Task: estimate the r2SCAN+rVV10 result for neutral V_{Pt} (site 2 of 5) in ordered PtSe1.8Te0.2 [P1, triclinic] (30 atoms per supercell, pure elements as reference).
Answer: defect formation enthalpy ΔHf 3.0 eV

Q: What does r2SCAN+rVV10 give for neutral Ge_{Pb} in PbGe2Br6 [R-3m, rhombohedral] (36 atoms per supercell, pure elements as reference) (remark: doubtful: the cells may differ in a second way, such as a distortion that only some of them made, so their differences needn't come from the stated change)?
A: The defect formation enthalpy ΔHf is 1.2 eV.